DFT results

CdZn3Se2STe [Cm]; rev-vdW-DF2; volume: 25.4 Å³/atom
ZrInSeS [R3m]; BEEF-vdW; volume: 25.5 Å³/atom
Ta2Nb2CN [P3m1], +2% biaxial strain in the (11-20) plane, other dimensions held; r2SCAN; lowest optical phonon at the zone centre (negative if imaginary): 64.91 cm⁻¹
ZrTa2Rh9 [P-3m1], +2% uniaxial strain along [11-20]; r2SCAN; lattice constant a: 5.497 Å; lattice constant c: 6.703 Å; density: 12.89 g/cm³; mean distance to the nearest neighbour: 2.718 Å; shortest distance from Ta to its first shell of neighbours: 2.720 Å; longest distance from Ta to its first shell of neighbours: 2.802 Å
ZrNbSe4 [P2/m]; MS0 (remark: doubtful: it includes the strain energy of another functional's geometry); formation energy: -1.07 eV/atom
NaAgSe [F-43m]; RPA@r²SCAN; formation energy: -0.70 eV/atom
SnGeSeTe [P21/m], +1% uniaxial strain along [010]; LDA (remark: without LO-TO splitting); highest zone-center phonon: 200 cm-1
Co2AlSi [P4/mmm]; HSE06; volume: 10.8 Å³/atom
TiIrAg2 [P4/mmm]; PBEsol; volume: 15.5 Å³/atom
MgZnO2 [P-6m2], +0.8% uniaxial strain along [1-100]; r2SCAN; lattice constant a: 3.488 Å; lattice constant c: 4.269 Å; density: 4.519 g/cm³; mean distance to the nearest neighbour: 2.007 Å; shortest distance from Mg to its first shell of neighbours: 2.007 Å; longest distance from Mg to its first shell of neighbours: 2.135 Å
Pt2TeS3 [P-3m1]; r²SCAN+D3(BJ); volume: 20.9 Å³/atom
LiMoOsIn [F-43m]; HSE12s (remark: without LO-TO splitting); highest zone-center phonon: 431 cm-1
LuCd [R-3m]; LDA; density of states within about 0.4 eV of the Fermi level: 0.802 states/eV per atom
orthorhombic ZnSiN2 [Pna21], +3.6% shear strain between [001] and [100]; PBEsol; lowest optical phonon at the zone centre (negative if imaginary): 140.8 cm⁻¹; mean electronic relative permittivity: 5.208; long-wavelength refractive index (mean over directions): 2.282 [observed: ZnSiN2 (Pna21): refractive index 2.18 (film, at 676.4 nm, in the basal plane, TM guided mode, assumed to be n_y)]
Pd4SnBi [F-43m]; r2SCAN; volume: 18.4 Å³/atom
CdRhNiHg [F-43m]; HISS (remark: without LO-TO splitting); highest zone-center phonon: 191 cm-1
InGa2Al2N5 [R3m]; r2SCAN; formation energy: -0.85 eV/atom
Ta2Mo3IrAl2 [P4mm]; BEEF-vdW; density of states within about 0.2 eV of the Fermi level: 0.781 states/eV per atom
Gd2BiO2 [I4/mmm]; HSE06; density of states within about 0.2 eV of the Fermi level: 0.106 states/eV per atom; spin polarisation near the Fermi level: -1.57 %; largest spin moment on one atom: 6.932 μB
RbLiCl2 [P4/nmm], +2.4% uniaxial strain along [001]; LDA (VWN); calculated band gap: 4.36 eV
Zr2CS MAX phase [P63/mmc]; PBEsol; formation energy: -1.50 eV/atom
NbSiBi [P4/nmm]; r2SCAN; density of states within about 0.2 eV of the Fermi level: 0.267 states/eV per atom
CsKPdC2 [P3m1]; EV93; calculated smallest direct gap: 1.868 eV
Y2Co4AlGa3 [Amm2]; PBEsol; elastic Debye temperature: 345.1 K